DFT results

r2SCAN+rVV10 run on LiGdBi [Pnma, No. 62] finished: formation energy = -0.84 eV/atom
r2SCAN meta-GGA run on PbCd4HfO8 [P2/m] finished: formation energy = -1.74 eV/atom
DFT (PBE) run on MgTiNi2Sb2 [I-42d] finished: formation energy = -0.55 eV/atom
r2SCAN+U run on Ac2CoMnO6 [Fm-3m, No. 225] finished: formation energy = -2.85 eV/atom
r2SCAN meta-GGA run on MnFe2P2 [I4/mmm] finished: formation energy = -0.35 eV/atom
r2SCAN meta-GGA run on Tl6SnI10 [P-31c, No. 163] finished: formation energy = -0.65 eV/atom
r2SCAN+rVV10 run on PbLa3Se3 [C2] finished: formation energy = -1.92 eV/atom
DFT (PBE) run on Ca2Be(N3)N2 [R-3m, No. 166] finished: formation energy = -0.35 eV/atom
HSE06 hybrid DFT run on Ca4MgCdP4 [Cm] finished: formation energy = -1.09 eV/atom
r2SCAN meta-GGA run on Zr3AlC2 MAX phase [P6_3/mmc, No. 194] finished: formation energy = -0.85 eV/atom
r2SCANh run on BaAlSiH [P3m1, No. 156] finished: formation energy = -0.56 eV/atom
r2SCAN meta-GGA run on TlInBr2 [R-3m, No. 166] finished: formation energy = -0.84 eV/atom